Computed values

Mn$_{3}$AlB$_{4}$ (Pmmm, no. 47) was studied in DFT-r2SCAN (remark: doubtful: the cells may be in different spin or electronic states, so their differences needn't come from the stated change), where its density of states within about 0.4 eV of the Fermi energy equals 0.353 states/eV per atom, its spin polarization near E$_{F}$ equals 14.57 % and its maximum site-projected spin moment equals 2.130 Bohr magnetons. A neutral magnesium-on-tellurium antisite defect (site 4 of 4) in Mg$_{2}$Zn$_{5}$Te$_{7}$ (Imm2, no. 44) (28-atom simulation cell, with respect to the elemental phases) was studied in r2SCAN+rVV10 (remark: doubtful: it includes the strain energy of another functional's geometry), where its E$_{f}$ equals 3.60 eV.